Simulation summary

r2SCAN+rVV10 with HSE06 band edges run on HoRh (110)/SiO₂ (001) [I4̄2d] interface (remark: this method failed a lab check: a barrier's change between two metals on one substrate; 4f levels left out) finished: Schottky barrier height for electrons = 3.19 eV, Schottky barrier height for holes = 4.64 eV
r2SCAN with HSE06 band edges run on PtSi on ZnTe (110) (remark: this method failed a lab check: a barrier's change between two contacts on one III–V crystal; this method failed a lab check: a barrier's change between two nitrides or other such compounds on Si or Ge) finished: Schottky barrier height for electrons = 1.01 eV, Schottky barrier height for holes = 0.946 eV
r2SCAN with HSE06 band edges run on YGe on Ge(110) finished: Schottky barrier height for electrons = 0.517 eV, Schottky barrier height for holes = 0.136 eV
r2SCAN+rVV10 with HSE06 band edges run on TaIr₃ (100)/BeTe (100) interface, lattice match 2 (remark: this method failed a lab check: a barrier's change between two metals on one substrate) finished: Schottky barrier height for electrons = 2.24 eV, Schottky barrier height for holes = 0.148 eV
r2SCAN+rVV10 with HSE06 band edges run on Au (100)/LaOCl (001) interface, lattice match 2 (remark: this method failed a lab check: a barrier's change between two metals on one substrate) finished: Schottky barrier height for electrons = 2.18 eV, Schottky barrier height for holes = 3.42 eV
r2SCAN+rVV10 with HSE06 band edges run on HgIn (112̄0)/BP (100) interface (remark: this method failed a lab check: a barrier's change between two metals on one substrate) finished: Schottky barrier height for electrons = 1.18 eV, Schottky barrier height for holes = 0.775 eV
r2SCAN+rVV10 with HSE06 band edges run on Im-3m Cs(100) on Fm-3m CaS(100) (remark: this method failed a lab check: a barrier's change between two metals on one substrate) finished: Schottky barrier height for electrons = 0.112 eV, Schottky barrier height for holes = 3.28 eV
r2SCAN+rVV10 with HSE06 band edges run on NiSi (001)/ZnF₂ (100) interface (remark: this method failed a lab check: a barrier's change between two metals on one substrate) finished: Schottky barrier height for electrons = 1.64 eV, Schottky barrier height for holes = 4.52 eV
r2SCAN+rVV10 with HSE06 band edges run on Ni (001)/lithium niobate-type LiTaO₃ (101̄0) interface finished: Schottky barrier height for electrons = 1.61 eV
r2SCAN+rVV10 with HSE06 band edges run on Mo (100)/ZrSiO₄ (100) interface, lattice match 2 (remark: this method failed a lab check: a barrier's change between two metals on one substrate) finished: Schottky barrier height for electrons = 1.61 eV, Schottky barrier height for holes = 4.88 eV
r2SCAN+rVV10 with HSE06 band edges run on P63/mmc Ti(0001) on Cm ScAl3N4(010) [wurtzite (11-20)] (remark: this method failed a lab check: a barrier's change between two metals on one substrate) finished: Schottky barrier height for electrons = 1.93 eV, Schottky barrier height for holes = 3.11 eV
r2SCAN+rVV10 with HSE06 band edges run on Ir (001)/HfO₂ (110) (polar orthorhombic hafnia type) interface finished: Schottky barrier height for electrons = 3.13 eV